Computed values

## amorphous Si₄₃N₂₇C₂₁H₉ (mass density 2.429 g cm⁻³)
r²SCAN with HSE06's shift results
remark: a learned potential made the glass; this method failed a lab check: refractive index
RI at 633 nm: 2.300

## amorphous 29Al₂O₃–47.7HfO₂–23.2SiO₂ (mol%)
r²SCAN with HSE06's shift results
remark: a learned potential made the glass
theoretical optical band gap Eg from the Tauc plot: 5.89 eV
RI at 633 nm: 1.818